DFT results

Task: estimate the r2SCAN+D4 result for HgZn$_{4}$STe$_{4}$ in R3m, rhombohedral.
Answer: formation energy -0.5 eV per atom